Simulation summary

Crystal & System & Theory & Remark & Stable charge state (E$_{F}$ at VBM of monoclinic HfO$_{2}$) [e] & Stable charge with the Fermi level at the CBM of monoclinic HfO$_{2}$ [e] \\
\hline
missing O atom with 2 Y in place of 2 of its Hf neighbours near the interface of monoclinic HfO$_{2}$(001) on amorphous SiO$_{2}$ & 0.7 Å into the monoclinic HfO2 from interface 1 & TASK & one site in one model; shallow levels aren't counted & 0.00 & -2 \\